First-principles data

Formula  Space group  Functional  Result  experiment
CdAg₂Sn  F4̄3m, No. 216  PBEsol  D_calc 9.380 g/cc; avg. NN distance r_NN 2.951 Å; lattice constant a 6.814 Å; average nearest-neighbor distance at the 8-coordinate Ag site 2.951 Å  -
Ag₂GeS₃  Cc, No. 9  PBEsol  D_calc 4.949 g/cc; avg. NN distance r_NN 2.304 Å; lattice constant a 6.696 Å; b 12.10 Å; c lattice constant 6.653 Å; cell angle beta (conventional cell) 106.8 deg  Ag2GeS3 (orthorhombic, Cmc21): density 4.828 g/cm³ (calculated from lattice parameters, X-ray)